Compound & Space group & System & Method & Result \\
\hline
Bi3Sb3Se4Te5 & - & neutral selenium antisite on the tellurium site (SeTe) (site 5 of 5) in a sheet, 30-atom supercell, referenced to the pure elements & LDA & formation energy -0.23 eV \\
Fe2Cr & P-3m1, #164 & - & PBEsol & D(E) averaged from about 0.2 eV below to about 0.2 eV above EF 1.001 states/eV per atom; ⟨vF⟩ 3.367 10⁵ m/s; spin polarization near the Fermi level 15.86 %; largest local spin magnetic moment μ_spin 1.963 Bohr magnetons \\
NbSe2 & - & P substituting for Se in a sheet, under +0.5% of biaxial strain in its plane, 4.17% P & PBEsol & D(E) averaged from about 0.4 eV below to about 0.4 eV above EF 0.584 states/eV per atom \\
lanthanum tantalate (LaTaO4) & Cmc21, #36 & (010) slab, 7.5 Å thin film & PBE & surface energy γ 0.64 J/m^2 \\
ordered Al0.75Ga0.25P & P-43m, #215 & - & PBE & density 2.728 g/cm³; average nearest-neighbor distance 2.384 Å; cell parameter a 5.508 Å; average nearest-neighbor distance around Al (CN = 4) 2.383 Å; average nearest-neighbor distance around Ga (CN = 4) 2.391 Å \\
ordered Mg0.8Zn0.2O & I4/m, #87 & - & PBEsol & cell parameter a 6.678 Å; lattice parameter c 4.221 Å \\
delta-SnAu & P63/mmc, #194 & (10-10) slab, 7.5 Å thin film & PBEsol & average nearest-neighbor distance 2.778 Å; vertical distance between the film's topmost and bottommost nuclei 5.794 Å; minimum interatomic distance 2.769 Å \\
VS2O8 & R3, #146 & - & HSE06 & calculated highest occupied to lowest unoccupied eigenvalue gap 0.000 eV; largest local spin magnetic moment μ_spin 0.979 Bohr magnetons \\